{"compound": "NaMgNpBr6", "space_group": "P-31c", "method": "r²SCAN+rVV10 shifted to the HSE06 gap", "long-wavelength limit of the optical refractive index n_∞": 1.78, "electronic part of the relative permittivity (ε_el)": 3.18, "refractive index at a wavelength of 589 nm": 1.81, "double refraction at long wavelengths": 0.045, "589 nm birefringence": 0.051, "V-number": 36}
{"compound": "MnIn2IO8", "space_group": "Cmmm", "method": "r²SCAN shifted to the HSE06 gap", "long-wavelength limit of the optical refractive index n_∞": 2.02, "electronic part of the relative permittivity (ε_el)": 4.09, "refractive index at a wavelength of 589 nm": 2.08, "double refraction at long wavelengths": 0.171, "589 nm birefringence": 0.189, "direct absorption edge (α = 1 μm⁻¹) [eV]": 3.53}
{"compound": "AgCdCl4", "space_group": "P2_1/c", "method": "r²SCAN+rVV10 shifted to the HSE06 gap", "long-wavelength limit of the optical refractive index n_∞": 2.18, "electronic part of the relative permittivity (ε_el)": 4.77, "refractive index at a wavelength of 589 nm": 1.88, "double refraction at long wavelengths": 0.177, "589 nm birefringence": 1.075, "direct absorption edge (α = 1 μm⁻¹) [eV]": 1.56}
{"compound": "LaY3Mo4O14", "space_group": "P-1", "method": "r²SCAN+U shifted to the HSE06 gap", "long-wavelength limit of the optical refractive index n_∞": 2.39, "electronic part of the relative permittivity (ε_el)": 5.72, "refractive index at a wavelength of 589 nm": 2.32, "double refraction at long wavelengths": 0.120, "589 nm birefringence": 0.141, "direct absorption edge (α = 1 μm⁻¹) [eV]": 1.17}
{"compound": "BaCaAgF7", "space_group": "P2_1/c", "method": "r²SCAN shifted to the HSE06 gap", "long-wavelength limit of the optical refractive index n_∞": 1.70, "electronic part of the relative permittivity (ε_el)": 2.89, "refractive index at a wavelength of 589 nm": 1.77, "double refraction at long wavelengths": 0.056, "589 nm birefringence": 0.076, "V-number": 9.6}
{"compound": "NaUO2Br2", "space_group": "Amm2", "method": "r²SCAN+U shifted to the HSE06 gap", "long-wavelength limit of the optical refractive index n_∞": 1.82, "electronic part of the relative permittivity (ε_el)": 3.30, "refractive index at a wavelength of 589 nm": 1.86, "double refraction at long wavelengths": 0.015, "589 nm birefringence": 0.011, "V-number": 29}
{"compound": "K3Al2(PO4)3", "space_group": "Pna2_1", "method": "r²SCAN shifted to the HSE06 gap", "long-wavelength limit of the optical refractive index n_∞": 1.49, "electronic part of the relative permittivity (ε_el)": 2.23, "refractive index at a wavelength of 589 nm": 1.50, "double refraction at long wavelengths": 0.005, "589 nm birefringence": 0.005, "V-number": 83}
{"compound": "LiSnAsF6", "space_group": "P3", "method": "r²SCAN+rVV10 shifted to the HSE06 gap", "long-wavelength limit of the optical refractive index n_∞": 1.63, "electronic part of the relative permittivity (ε_el)": 2.66, "refractive index at a wavelength of 589 nm": 1.66, "double refraction at long wavelengths": 0.062, "589 nm birefringence": 0.071, "V-number": 34}